[r2SCAN+rVV10] Si(111) with one H on each top Si atom, etch step (*Si)3SiH + H2O(g) + H2O(g) → (*Si)2SiH(OH) + *SiH + H2O(g) (H2O breaking the Si-Si back bond, with a second H2O as the proton's relay), A = 1.15 nm² per surface cell (remark: this method missed its lab check on barriers): activation barrier (from the adsorbed state) = 2.23 eV, transition-state energy (relative to the separated reactants) = 1.74 eV, reverse barrier (from the adsorbed products) = 2.01 eV
[transition-state theory on optB88-vdW//r2SCAN+rVV10] amorphous SiO2 with 4.1 OH per nm², reaction MoF6 → MoF5* + F* at a full inhibitor layer of butylphosphonic acid (bound by BuPO3H2 + OH* → PC4H10O3* + H2O; 3.4 per nm²), less one molecule per cell,, 1.45 nm² cell, gas at 10 Pa (remark: not checked against measurements; an unconfirmed saddle; one patch of a glass that a learned potential made; the slab has a lower form; with estimated vibrations): log10 of the rate constant of the reaction from the adsorbed state in s⁻¹ (400 °C) = 1.9
[PBE0-D3(BJ)] gas-phase reaction SiMe(NMe2)3 + HF → SiF(NMe2)3 + CH4: reaction enthalpy at 298 K = -157.2 kJ/mol, reaction entropy at 298 K and 1 bar = 2 J/(mol K)
[DD-RSH-CAM] hexagonal germania, Ta_Ge center: distance from the Ta atom to its nearest neighbour, O (charge +1) = 1.82 Å, displacement of the Ta atom from the lattice site (charge +1) = 0.06 Å, distance from the Ta atom to its nearest neighbour, O (charge -1) = 1.85 Å, displacement of the Ta atom from the lattice site (charge -1) = 0.44 Å
[r2SCAN ΔSCF on r2SCAN+rVV10 geometries] TaN(100) (cubic, clean, distorted), surface N atom (bonded to 5 Ta; 0.6 Å below the surface's top heavy atom; one of 12 alike) (remark: its lab check passed, but had no case like this; the thin slab distorts; the surface is metastable, as it has a lower form; the slab is probably too thin, so it may be 0.4 eV off): core-level N 1s binding energy (from the Fermi level, calibrated to one measured line) = 397.33 eV, core-level N 1s binding-energy shift (relative to the substrate's own line) = -1.10 eV, initial-state part of the N 1s shift (relative to the substrate's own line) = -0.97 eV, final-state (screening) part of the N 1s shift (relative to the substrate's own line) = -0.13 eV
[r2SCAN+rVV10//rev-vdW-DF2] C2H4* → 2 CH2* on the Si-terminated (112) surface of tetragonal WSi2 (remark: the same calculation in rev-vdW-DF2 missed its lab check): activation barrier from the adsorbed reactant = 1.73 eV, energy of the transition state relative to the gas-phase reactant = 0.11 eV
[scalar-relativistic r2SCAN] isolated neutral H–Pd diatomic system, interaction energy as a fraction of the bare internuclear repulsion, lowest state identified (remark: not checked against measurements): screening function (1.2 Å apart) = -0.00230, screening function (1.3 Å apart) = -0.00425
[LAK on r2SCAN geometries] amorphous In-Ga-Zn oxide (In:Ga:Zn = 10:1:1), O atom (neighbours In at 2.16 Å (which has 6 O), In at 2.19 Å (5 O), In at 2.21 Å (5 O), In at 2.41 Å (6 O); 1.77 Å from the defect) at an O vacancy (charge +2; the missing O was bonded to 3 In; nearest metals In at 1.7 Å, In at 2.3 Å, In at 2.4 Å, In at 3.1 Å and In at 3.3 Å) (remark: such values missed their lab check; a learned potential made the glass; includes a lasting rearrangement of the glass): quadrupole coupling C_Q of ¹⁷O = 2.51 MHz, field-gradient asymmetry η = 0.78
[r2SCAN with HSE06 band edges] YAl3N4 [Cm], Hf_Al center, chemically ordered alloy, 2a site, 4 N neighbors, mean bond length 1.95 Å, elemental reservoirs (remark: not checked against measurements): formation energy with Fermi level in mid gap = -1.22 eV, most stable charge with Fermi level in mid gap = 1 e
[ωB97M-V//ωB97X-D3(BJ)] gas-phase dissociation n-Si4H10⁻ → SiH3SiHSiH2SiH3 + H⁻, parent molecule: tetrasilane (remark: not checked against measurements): dissociation energy at 0 K = 3.02 eV
[HSE06 ΔSCF on r2SCAN geometries] low-density amorphous InGaZnO4 (4.75 g/cm³), O atom (neighbours Zn at 1.89 Å (which has 4 O), In at 2.07 Å (5 O), In at 2.23 Å (5 O)), defect-free quenched configuration #6 (remark: not checked against measurements; a learned potential made the glass): core-level O 1s binding-energy shift (relative to its element's mean in the defect-free film) = -0.71 eV
[a collision-limit estimate on ωB97M(2)//PBE0-D3(BJ)] gas-phase reaction MoCl5(SMe2) → MoCl5 + Me2S (remark: not checked against measurements): log10 of an upper bound on the high-pressure rate constant in s⁻¹ (200 °C) = 8.6, log10 of an upper bound on the high-pressure rate constant in s⁻¹ (300 °C) = 10.3, log10 of an upper bound on the high-pressure rate constant in s⁻¹ (400 °C) = 11.5
[HSE06 (partly with r2SCAN force constants) + T-matrix and Boltzmann transport] beta-gallium(III) oxide [C2/m], Ge_Ga center, Ga_tet site, q = +1, direction-averaged, no scattering from free electrons or holes (remark: the same calculation in r2SCAN missed its lab check on dopants that give free carriers; the defect's scattering is probably a little low): threshold defect concentration (lowering the lattice thermal conductivity at 300 K by 10%) = 4.2e+20 cm⁻³
[ωB97M-V/SMD//B3LYP-D4] Ge-O bond breaking by acid hydrolysis (H3O⁺, aqueous) in the GeCl(OH)2-OGeH3 cluster model of GeO2, 3 extra explicit H2O, [etchant] = 1 M, associative pathway (remark: this method missed its lab check; the change with temperature is unreliable): Gibbs energy barrier at 80 °C (largest rise from the reactants or any minimum reached first) = 64.2 kJ/mol, log10 of the Eyring rate per bond in s⁻¹ (80 °C, 1 mol/L of etchant) = 3.4, Gibbs energy barrier at 160 °C (largest rise from the reactants or any minimum reached first) = 81.3 kJ/mol, log10 of the Eyring rate per bond in s⁻¹ (160 °C, 1 mol/L of etchant) = 3.2
[B2GP-PLYP-D3(BJ)//ωB97X-D3(BJ)] gas-phase dissociation AlCl2(NMe3) → AlCl2 + NMe3 (remark: not checked against measurements): bond dissociation energy at 0 K = 1.43 eV
[transition-state theory on rev-vdW-DF2//r2SCAN+rVV10] pristine W(110), reaction Mo(C6H6)2 → Mo(C6H6)* + C6H6* at a full inhibitor layer of acetic acid (bound by AcOH → C2H3O2* + ½ H2; 7.4 per nm²), 1.48 nm² supercell, gas pressure 10 Pa (remark: not checked against measurements; a surface atom is drawn up, over an unknown barrier; from a constrained structure, not a true saddle; includes a rearrangement of the surface; its electronic state is in doubt; the inhibitors move aside, over an unknown barrier; with estimated vibrations): log10 of the rate constant of the reaction from the adsorbed state in s⁻¹ (250 °C) = -79.1
[DD-RSH-CAM] zirconium dioxide [Pca2_1], C_O center, 4a site, nearest neighbours 3 Zr + 1 O, d_avg = 2.23 Å: zero phonon line (electron capture at charge +4) = 3.29 eV, relaxation energy (electron capture at charge +4) = 1.55 eV, emission peak if radiative (electron capture at charge +4) = 1.74 eV, emission width at 300 K (electron capture at charge +4) = 0.88 eV
[harmonic transition-state theory on RPBE//rev-vdW-DF2] reaction Co(Me-amd)* + O* → Co(CH3NC(CH3)NCH2)* + OH* on Co(0001), Me-amd: N,N'-dimethylacetamidinate: log10 of the forward rate constant in s⁻¹ (200 °C, per site at unit coverages) = -2.7, log10 of the forward rate constant in s⁻¹ (300 °C, per site at unit coverages) = -0.1, log10 of the forward rate constant in s⁻¹ (400 °C, per site at unit coverages) = 1.8, log10 of the backward rate constant in s⁻¹ (300 °C, per site at unit coverages) = -3.3
[DFT-LDA] ZrO2 with the monoclinic P21/c structure, Gd acceptors on 12.5% of the cation sublattice, O-site vacancies (3.12%) providing charge compensation, epitaxial constraint: polar phase (111), biaxial strain +2%, orientation of lowest energy for this phase, 1 SQS, Zr28Gd4O62 (remark: not checked against measurements): mean static permittivity (at fixed strain) = 20.3, static permittivity normal to the film (at fixed strain, with its long axis at about 55° to the film's normal, its twofold axis at about 55° to the film's normal and the normal within its obtuse angle) = 20.5, mean optical permittivity = 5.28, lowest principal static permittivity (at fixed strain) = 17.9, middle principal static permittivity (at fixed strain) = 20.9, highest principal static permittivity (at fixed strain) = 22.2
[r2SCAN+rVV10] pristine Mo(110), reaction Mo(CO)6 → Mo(CO)5* + CO* at a full inhibitor layer of C6H6 (bound by C6H6 → C6H5* + ½ H2; 2.6 per nm²), slab cell with a surface area of 1.54 nm² (remark: not checked against measurements; the inhibitors move aside, over an unknown barrier; the top may be a constrained point on the way into the layer): transition-state energy (relative to the separated reactants) = 0.28 eV, shift of the transition-state energy by the inhibitor (inhibited less uninhibited surface, each at its best site) = 5.59 eV
[B2GP-PLYP-D3(BJ)//ωB97X-D3(BJ)] gas-phase ion-pair formation e⁻ + AlH3(NCMe) → AlH2(NCMe)⁺ + H⁻ + e⁻, NCMe: acetonitrile (remark: not checked against measurements): thermochemical threshold energy at 0 K = 8.21 eV
[LAK + Boltzmann transport with a constant mean free path] CsCl-type CaPd, r2SCAN-relaxed structure (remark: not checked against measurements): transverse orbital magnetoresistance Δρ/ρ (averaged over three axes, with field times mean free path at 100 T nm) = 1.1 %, transverse orbital magnetoresistance Δρ/ρ (averaged over three axes, with field times mean free path at 1000 T nm) = 38 %, longitudinal orbital magnetoresistance Δρ/ρ (averaged over three axes, with field times mean free path at 100 T nm) = 0.048 %, longitudinal orbital magnetoresistance Δρ/ρ (averaged over three axes, with field times mean free path at 1000 T nm) = 0.59 %
[DFT (PBEsol)] Sc3Cu4Ge4 [Immm], structure optimized with r2SCAN, axes chosen so that c > b > a: ballistic conductance per area (across the (111) plane) = 0.296 ×10¹⁵ S/m²
[HSE06 hybrid DFT] cubic diamond (carbon), Fe_i center, q = -1, 1 unpaired spin (remark: rough, as its spin state depends on the k-points): distance from Fe to C (the nearest C) = 1.68 Å, stretching force constant between Fe and C (the nearest C) = 36.5 eV/Å², distance from Fe to C (the 2nd to 3rd nearest C) = 1.80 Å, stretching force constant between Fe and C (the 2nd to 3rd nearest C) = 21.3 eV/Å², distance from Fe to C (the 4th to 6th nearest C) = 1.81 Å, stretching force constant between Fe and C (the 4th to 6th nearest C) = 23.1 eV/Å²
[PBEsol (partly with r2SCAN force constants) + T-matrix and Boltzmann transport] wurtzite aluminum nitride [P6_3mc], Li_Al center, direction-averaged, q = -2, n_def = 1e20 cm⁻³, carrier-phonon scattering not included (remark: the same calculation in r2SCAN missed its lab check on dopants that give free carriers; the defect's scattering is probably a little low): lattice thermal conductivity at 200 K = 320 W/(m K), lattice thermal conductivity at 400 K = 147 W/(m K), lattice thermal conductivity at 600 K = 96.8 W/(m K)
[HSE06 hybrid DFT] N-decorated O vacancy near the interface of amorphous HfO2 on amorphous InGaZn4O7, 0.2 Å into the a-HfO2 from interface 1 (remark: one site in one model): net spin moment (charge state +3) = 2 μB, length of the N atom's shortest bond, to O (charge state +3) = 1.239 Å, intrinsic atomic orbital (IAO) charge of the N atom (charge state +3) = -0.16 e, largest Hirshfeld spin of one atom, on N (charge state +3) = 1.13 μB
[r2SCAN+rVV10 with HSE06 band edges] cristobalite-like GeSe2 [I-42d], B on Ge's site, with the pure elements as reservoirs (remark: not checked against measurements): formation energy with Fermi level in mid gap = 0.59 eV, most stable charge with Fermi level in mid gap = -1 e
[r2SCAN+rVV10] pristine Al(111) surface, etch step HF(g) → F (on 1 Al) + H (on 3 Al) (HF breaking its H-F bond), A = 1.10 nm² per surface cell (remark: not checked against measurements): adsorption energy before reaction (negative if bound) = -0.17 eV, reaction energy (from the separated reactants to the product) = -1.27 eV
[HSE06+D3(BJ)//r2SCAN+rVV10] monolayer WSe2 with an adsorbed Nb_6 cluster, not reacted with the substrate (remark: the same calculation in r2SCAN+rVV10 missed its lab check): energy of the heaped or upright form less the flat-lying form = -2.29 eV
[rev-vdW-DF2] CH2 adsorbed on Si-terminated ZrSi2(021) (axes c < a < b) (remark: this method missed its lab check): formation energy (against CH4(g) and H2(g)) = 0.51 eV
[ωB97M-V//PBE0-D3(BJ)] the gas-phase reaction BH3(NH2Me) → BH3 + MeNH2 (remark: this method missed its lab check): bond dissociation enthalpy at 298 K = 140.3 kJ/mol, Gibbs energy of reaction at 298 K and 1 bar = 96 kJ/mol, Gibbs energy of reaction at 500 K and 1 bar = 65 kJ/mol, Gibbs energy of reaction at 700 K and 1 bar = 35 kJ/mol
[ωB97X-D3(BJ)] the gas-phase protolysis Pt(MeCp)(CH3)3 + HCl → Pt(MeCp)(CH3)2Cl + CH4: reaction entropy at 298 K and 1 bar = -13.1 J/(mol K), zero-point contribution to the reaction enthalpy = 7.9 kJ/mol